Simulation summary

At the HSE06 hybrid DFT level, Ti7Ni6 (R-3m) shows a volume of 13.5 Å^3/atom. According to rVV10, C13H10N4O5 (C2) (-3% biaxial strain in the (010) plane) has a strain energy per atom of 2.395 meV per atom and a half-trace of the in-plane stress tensor (compression negative) of -1.465 GPa. At the HSE06 hybrid DFT level, In2PbCl2Br2 (C2/m, #12) (-1.2% biaxial strain parallel to (001)) shows a calculated Eg (direct) of 2.410 eV. At the DFT-LDA level, NbPt3 (I4/mmm, #139) (+1.2% biaxial strain parallel to (001)) shows a mean Fermi speed of 4.423 10⁵ m/s. At the DFT-LDA level, V5Ru2Fe (I4/mmm) shows a mean density of states in a window of roughly ±0.2 eV centred on EF of 0.907 states/eV per atom. At the r2SCAN meta-GGA level, Hg4ZnS4Se (R3m, #160) (at the lattice parameters of Cd4ZnS4Se) shows an average nearest-neighbor distance ⟨dNN⟩ of 2.485 Å and an average nearest-neighbor distance at the 4-coordinate Hg site of 2.551 Å. According to DFT (PBEsol), In2Al5As4P3 (R3m) (at 2 GPa) has a hole effective mass (harmonic mean over directions) of 0.269 m₀. At the TASK level, arsenic(II) sulfide (C2/c, #15) (4.5 GPa) shows a hole effective mass (harmonic mean over directions) of 0.579 m₀. At the HSE06 hybrid DFT level, InAlPSb (R3m, #160) (remark: doubtful: it includes the strain energy of another functional's geometry) shows a formation energy per atom of -0.27 eV per atom. According to AM05, V2W3O12 (Pbcn) has a mean density of states in a window of roughly ±0.4 eV centred on EF of 0.356 states/eV per atom, a spin polarization ratio near the Fermi energy of 99.33 % and a maximum site-projected spin moment of 1.685 μ_B. According to HSE06 hybrid DFT, CaAg6Sb2 (P4/mmm, #123) has a formation energy per atom of -0.19 eV per atom. According to PBEsol+DMFT, TaCo4Cu (F-43m, #216) has a maximum dynamically screened moment of a d shell in the paramagnetic state of 0.364 μ_B, a maximum instantaneous local moment of a d shell of 1.468 μ_B and a QP mass enhancement of 1.613. At the r2SCAN meta-GGA level, cubic perovskite potassium cadmium trifluoride shows a strong-absorption onset (α = 10 μm⁻¹) of 5.958 eV, a R(589 nm) of 3.637 %, an index of refraction at 589 nm of 1.471, a 589 nm extinction coefficient of 0.000, an index of refraction at 193 nm of 1.724 and a 193 nm extinction coefficient of 0.270. In the lab, KCdF3 (Pnma) shows a refractive index of 1.46 (at 589 nm). At the BEEF-vdW level, BaCuO2 (Cmmm) (-0.8% uniaxial strain along [010]) shows a volume of 15.9 Å^3/atom. At the rSCAN level, Ti3Co3Si2Ge (P-6, #174) (remark: doubtful: it includes the strain energy of another functional's geometry) shows a formation energy per atom of -0.70 eV per atom. At the MACE-MPA-0 (machine-learned potential) level, Pd3In7 (Im-3m) (+1.2% uniaxial strain along [001]) shows a volume of 22.3 Å^3/atom. At the TM level, Ti3VB4 (Cm, #8) (+1.5% [100] uniaxial strain, lateral dimensions fixed) shows a calculated energy gap of 0.00 eV. At the HSE06 hybrid DFT level, BaFe2N4O14 (C2/c, #15) shows a maximum site-projected spin moment of 3.556 μ_B. According to HISS, CaMg3Hf4Co6 (Pm, #6) has a calculated energy gap of 0.00 eV. According to r2SCAN+D3(BJ), Se2Te (C2, #5) has a bulk modulus of 21 GPa. At the SevenNet-0 (machine-learned potential) level, RuN3O3I (P63mc, #186) (remark: doubtful: it includes the strain energy of another functional's geometry) shows a formation energy per atom of -0.11 eV per atom. According to DFT-LDA, TiAu6Zn (P4/mmm, #123) has a formation energy per atom of -0.15 eV per atom. At the r2SCAN meta-GGA level, Lu6In2N (Fm-3m) shows a min. optical phonon freq. at Γ (imag. as negative) of 21.07 cm^-1. According to r2SCAN+D3(BJ)-ATM, Ba2Cu2Cd2O5 (C2/m, #12) has a formation energy per atom of -1.59 eV per atom.